- TaN (P-62m, no. 189), interstitial Pd (Pd_{i}) diffusion: r2SCAN (remark: not checked against measurements) activation energy for migration in the [001] direction 3.16 eV, upper limit on the migration energy for diffusion in all three dimensions 3.34 eV, energy of the true interstitial relative to the lowest-energy configuration, in which it occupies a host site 1.34 eV, interstitial migration energy E_m along a path that never takes a substitutional site 1.82 eV
- RhAl (Pm-3m), Cd migration by the vacancy mechanism, on Al's site, paired with a vacancy of Al: r2SCAN (remark: not checked against measurements; activation energies built on it missed their lab check) barrier to long-range 3D migration 2.22 eV, E_saddle,max (solute hops) − E_min (solute–vacancy pair) 2.22 eV
- ZrN (Fm-3m), Ir migration by the vacancy mechanism, on Zr's site, paired with a vacancy of Zr: optB86b-vdW on r2SCAN geometries (remark: not checked against measurements; activation energies built on it missed their lab check) barrier to long-range 3D migration 2.62 eV, E_saddle,max (solute hops) − E_min (solute–vacancy pair) 2.62 eV
- Pd2Si (P-62m, no. 189), Mn diffusion by exchange with a vacancy, occupying the Pd lattice site, associated with a missing Pd atom: PBEsol on r2SCAN geometries (remark: not checked against measurements; activation energies built on it missed their lab check) migration energy in the (001) plane 1.37 eV, upper limit on the migration energy for diffusion in all three dimensions 1.60 eV, E_saddle,max (solute hops) − E_min (solute–vacancy pair) 1.06 eV
- diffusion of the interstitial O along the coincidence interface of Si-terminated NiSi2(111) with Ti-terminated TiN(111), 7:12 surface unit cells, twist angle 10.9°, in-plane strain in TiN of -2.8% and -2.8%: r2SCAN (remark: this method missed its lab check; an idealized interface) energy barrier to migration along [-101] 1.30 eV, energy barrier to migration along [1-21] 1.30 eV, excess migration barrier over bulk for the easiest direction 0.34 eV, migration barrier in the easiest direction minus the bulk's, plus the segregation energy -1.67 eV
- diffusion of the pair of substitutional In and a vacancy on Al sites along the Σ5 (310)[001] symmetric tilt grain boundary in L12 Al3Sc: PBEsol (remark: not checked against measurements) energy barrier to migration along [001] 1.25 eV, energy barrier to migration along [1-30] 2.22 eV, excess migration barrier over bulk for the easiest direction 0.20 eV, migration barrier in the easiest direction minus the bulk's, plus the segregation energy -1.12 eV
- diffusion of the pair of substitutional Cl and a vacancy on Co sites along the coincidence interface of Si-terminated CoSi2(111) with β-Si3N4(0001), matched at 4:1 surface cells, rotated by 0°, Si3N4 strained by -1.2% and -1.2%: RPBE (remark: the same calculation in r2SCAN missed its lab check; an idealized interface; depends on the coverage, as the cell is narrow) energy barrier to migration along [-101] 2.58 eV, energy barrier to migration along [1-21] 2.58 eV
- ZrC (Fm-3m, no. 225), interstitial Ag (Ag_{i}) diffusion: PBEsol on r2SCAN geometries (remark: not checked against measurements) barrier to long-range 3D migration 2.89 eV, formation energy of the highest transition state for Ag migration, referenced to bulk Ag 9.80 eV, energy of the true interstitial relative to the lowest-energy configuration, in which it occupies a host site 2.00 eV, interstitial migration energy E_m along a path that never takes a substitutional site 0.89 eV
- VN (P-6m2, no. 187), Bi diffusion by exchange with a vacancy, occupying the V lattice site, associated with a missing V atom: PBEsol on r2SCAN geometries (remark: not checked against measurements; a structure wasn't relaxed in its final electronic state; activation energies built on it missed their lab check) migration energy in the (001) plane 3.21 eV, upper limit on the migration energy for diffusion in all three dimensions 3.41 eV, E_saddle,max (solute hops) − E_min (solute–vacancy pair) 1.67 eV
- Ni2Al3 (P-3m1), Ga migration by the vacancy mechanism, on Ni's site, paired with a vacancy of Ni: RPBE on r2SCAN geometries (remark: not checked against measurements; the whole cell distorts, so it may depend on the cell's size; an upper bound; activation energies built on it missed their lab check) migration energy in the (001) plane 2.55 eV, upper limit on the migration energy for diffusion in all three dimensions 2.73 eV, E_saddle,max (solute hops) − E_min (solute–vacancy pair) 1.34 eV
- diffusion of the pair of substitutional P and a vacancy on Ni sites in bulk NiAl: PBEsol (remark: the same calculation in r2SCAN missed its lab check; a path might leave an antisite behind) migration barrier E_m 1.95 eV
- Ir (Fm-3m, no. 225), Bi diffusion by exchange with a vacancy, occupying the Ir lattice site, associated with a missing Ir atom: r2SCAN (remark: not checked against measurements) barrier to long-range 3D migration 2.72 eV, E_saddle,max (solute hops) − E_min (solute–vacancy pair) 0.61 eV, E_b(solute–vacancy), with E_b > 0 for attraction 0.90 eV
- diffusion of the pair of substitutional Mo and a vacancy on Si sites along the (110) twin boundary in MnP-type NiSi: RPBE (remark: not checked against measurements; a path might leave an antisite behind) energy barrier to migration along [001] 1.86 eV, energy barrier to migration along [1-10] 1.86 eV, excess migration barrier over bulk for the easiest direction 0.59 eV, migration barrier in the easiest direction minus the bulk's, plus the segregation energy -1.13 eV
- AuAl2 (Fm-3m), La migration by the vacancy mechanism, on Al's site, paired with a vacancy of Al: optB86b-vdW on r2SCAN geometries (remark: not checked against measurements; an upper bound; activation energies built on it missed their lab check) barrier to long-range 3D migration 1.26 eV
- V2N (P-31m, no. 162), interstitial Os (Os_{i}) diffusion: PBEsol on r2SCAN geometries (remark: not checked against measurements) migration energy in the (001) plane 2.17 eV, barrier to long-range 3D migration 2.95 eV, formation energy of the highest transition state for Os migration, referenced to bulk Os 7.79 eV
- Ti5Si3 (P6_3/mcm, no. 193), La diffusion by exchange with a vacancy, occupying the Ti lattice site, associated with a missing Ti atom: optB86b-vdW on r2SCAN geometries (remark: not checked against measurements; an upper bound; activation energies built on it missed their lab check) activation energy for migration in the [001] direction 2.97 eV, upper limit on the migration energy for diffusion in all three dimensions 4.56 eV, E_saddle,max (solute hops) − E_min (solute–vacancy pair) 0.74 eV